InP (F-43m, #216), ordered substitutional alloy with Si occupying 1/8 of the P sites, cell formula In₈P₇Si, SG F-43m, charge 0, shear plane (111), shear direction [11-2], other σ_ij = 0
functional: r2SCAN
ΔV/V_0 at shear strain γ = 1.4%: 0.0 %
ΔV/V_0 at shear strain γ = 3.5%: 0.0 %
ΔV/V_0 at shear strain γ = 7%: -0.2 %
ΔV/V_0 at shear strain γ = 10.5%: -0.4 %
ΔV/V_0 at shear strain γ = 14%: -0.7 %
ΔV/V_0 at shear strain γ = 17.5%: -1.0 %